Calculated properties

Ti4WGe3 (space group I4/mcm), (101) surface, 11.3 Å film by PET-OMAD-S (machine-learned potential) => E_surf 1.98 J/m2
Hf2SiAsTe2, neutral antisite Hf on the Te sublattice in a sheet, 54-atom host supercell by AM05 => average DOS within approximately ±0.4 eV of the Fermi level 0.303 states/eV per atom